DFT results

Sr+Ta co-substituted HfO2 with the tetragonal P42/nmc structure (cation-site fractions: 3.12% Sr, 6.25% Ta), cell and ions relaxed to zero stress, single Hf29Ta2SrO64 SQS cell; r2SCAN+rVV10 (remark: this method missed its lab check; the tetragonal cell is distorted, and is tetragonal only on average); εr^S (static, mean): 28.5; lowest principal low-frequency permittivity at constant strain, electronic plus ionic: 23.3; middle eigenvalue of the static dielectric tensor at fixed strain: 29.8; largest eigenvalue of the static dielectric tensor at fixed strain: 32.5
amorphous indium-gallium oxide (2:1 In:Ga), O atom (bonded to 3 In and 2 Ga at 2.06 to 2.54 Å), non-defective cell, melt-quench realization 3; r2SCAN with semicore states (remark: such values missed their lab check; a learned potential made the glass); C_Q (e²qQ/h) of ¹⁷O: -2.45 MHz
rhombohedral YOF (R-3m), Re on Y's site; HSE06 (remark: spin-orbit coupling matters here, and is left out; less sure for a partly filled d or f shell; a charge may not be stable; the carriers may be the host's own; the host's gap may be too narrow); (−3/−4) transition level above the valence band: 6.41 eV; (−3/−4) transition level below the conduction band: 0.23 eV
SiBrCl3* → SiCl3* + Br* on Si-terminated ZrSi2(021) (c < a < b); RPBE//rev-vdW-DF2 (remark: not checked against measurements); reaction energy at infinite separation of the adsorbed species: -1.25 eV
the aqueous conversion of [Ce(C7H4O3)(H2O)6]⁺ (square antiprismatic, doublet, ligand bound by 1 carboxyl O and 1 phenolic O) to [Ce(C7H4O3)(H2O)7]⁺ (capped square antiprismatic, doublet, ligand bound by 1 carboxyl O and 1 phenolic O), balanced by liquid water; ligand, in any protonation state: salicylate; r2SCAN-D4/SMD//B3LYP-D4 with no outer waters (remark: not checked against measurements; Ce's f orbital was held fixed, which can move it by several kJ/mol); standard ΔG at 25 °C: 4.8 kJ/mol
GaSb (#216), Ga knock-on, 144-atom simulation box at 0 K, individual trajectory at recoil energy 7.57 eV, 4 bonded Sb neighbours, impulse along [-1 1 0.2] at 43° to the direction towards one of them, Ga atom 4.3 Å forward along the recoil axis and 0.6 Å off it; r2SCAN molecular dynamics; E_kin of the PKA at 650.42 fs: 0.06 eV
non-crystalline In–Ga–Zn oxide with [In]:[Ga]:[Zn] = 2:1:3, 24 In atoms, non-defective cell, melt-quench realization 5; r2SCAN with semicore states (remark: such values missed their lab check, which had only other elements; a learned potential made the glass); mean absolute C_Q(¹¹⁵In) (all sites): 206 MHz; ⟨abs(C_Q)⟩ of ¹¹⁵In over the 10 sites with 5 In–O bonds each: 232 MHz; ⟨abs(C_Q)⟩ of ¹¹⁵In over the 12 sites with 6 In–O bonds each: 175 MHz
quartz (SiO2) (#154), N–Hf defect pair (N(O)–Hf(Si)), charge +2, spin 1/2, about C1 symmetry, nucleus: Si with 3 O at 1.58 to 1.70 Å and 1 N at 1.80 Å, 1.8 Å from the atom with the most spin; r2SCAN on HSE06 geometries; site spin magnetisation (Voronoi-cell integration): 0.007 electrons